DFT results

Crystal	Space group	System	Method	Result
SrCdSn2O6	R3	-	LDA	hole mass (harmonic mean over directions) 1.972 m_e; highest zone-centre vibration of the computed cell 630.4 cm⁻¹
Ga4N3Sb	P3m1	lattice parameters set to Ga4N3As values	HSE06	density of states within about 0.2 eV of the Fermi level 0.209 states/eV per atom
BiSbNb2O8	Cm	-	HSE06	mean distance from Bi to its 7 nearest neighbours 2.512 Å; mean distance from Sb to its 7 nearest neighbours 2.480 Å
Hg3SSe2	P3m1	uniaxial strain ∥ [11-20]: -1.6%	LDA	energy relative to the unstrained cell 0.814 meV/atom; uniaxial stress, positive in tension -0.639 GPa